| Formula | Space group | Case | Theory | Remark | Result |
|---|---|---|---|---|---|
| NbCo4Al5 | P4/mmm, No. 123 | (110)-oriented surface, 8.0 Å film | DFT-PBEsol | - | electron work function 4.74 eV |
| Co3Ni5 | Pmm2, No. 25 | neutral cobalt on the nickel site (Co(Ni)) (site 4 of 5), 32-atom cell | DFT-PBEsol | - | density of states within about 0.4 eV of the Fermi energy 1.186 states/eV per atom; electron spin polarization in an energy window around E_F -65.30 %; total spin moment m_s of the cell 33.67 μ_B; largest atomic spin magnetic moment 1.726 μ_B |
| MnPdNi3 | C2, No. 5 | - | DFT-PBEsol | - | density 9.479 g cm⁻³; average nearest-neighbor distance 2.459 Å; mean nearest-neighbour (NN) distance of manganese for a coordination number of 12 2.590 Å |
| MgTl2CoF6 | Fm-3m | Pb substituting for Tl, 1 in 6 | DFT-r2SCAN | doubtful: the run may have ended in a false, metastable or unconverged electronic or spin state | density of states within about 0.4 eV of the Fermi energy 0.142 states/eV per atom |
| Hf3CuZn8 | Cm | neutral Zn vacancy (site 2 of 4), 36-atom cell | DFT-PBEsol | - | density of states within about 0.4 eV of the Fermi energy 0.647 states/eV per atom |
| MgRh3B | Pm-3m | - | PBEsol+DMFT | - | largest screened d-shell local moment in the paramagnetic phase 0.106 μ_B; largest instantaneous d-shell magnetic moment 1.194 μ_B |
| PuOsB2 | Pnma, No. 62 | tantalum incorporated on the plutonium sublattice (Ta(Pu)), 1 in 8 | DFT-r2SCAN | doubtful: it includes the strain energy of another functional's geometry | substitution energy 0.91 eV |
| InSbTe3 | Pnma, No. 62 | atomically thin sheet, 2 layers | r²SCAN+rVV10+SOC | - | orientationally averaged effective hole mass (harmonic average) 0.317 mₑ |
| Cs2PtCl2Br2 | Pmm2, No. 25 | neutral platinum on the bromine site (Pt(Br)), 28-atom cell | TM | - | total spin moment m_s of the cell 1 μ_B; largest atomic spin magnetic moment 0.631 μ_B |
| Ta2MoZn | P4/mmm, No. 123 | - | HSEsol | - | density of states within about 0.4 eV of the Fermi energy 0.327 states/eV per atom |
| MgCdHg2Se4 | I-42m, No. 121 | silver incorporated on the cadmium sublattice (Ag(Cd)), 1 in 4 | DFT-PBEsol | - | substitution energy 1.65 eV |
| MoSi3C4 | Fmm2, No. 42 | - | r²SCAN+rVV10 | - | magnetic moment 0.25 μB/atom |
| Sc14HfTi | Amm2 | neutral Hf interstitial, 32-atom cell | DFT-PBEsol | - | density of states within about 0.4 eV of the Fermi energy 1.444 states/eV per atom |
| SrLaIr2Ga2 | P-3m1 | (11-20) surface, 4.3 Å film | HSEsol | - | electron work function 2.98 eV |
| KAuBr3 | C2/m | (100) surface, 10.8 Å film | DFT-HSE06 | - | computed band-gap energy 1.22 eV |
| KSnFBr2 | P21/m, No. 11 | atomically thin sheet, 2 layers | r²SCAN+D3(BJ) | - | computed direct band gap 3.529 eV |